First-principles data

We ran rev-vdW-DF2 on ThNCl (P4/nmm) and found that its magnetic moment per atom is 0.0 μB/atom.

We ran HSE06+D3 on ThNI (P4/nmm) and found that its magnetic moment per atom is 0.0 μB/atom.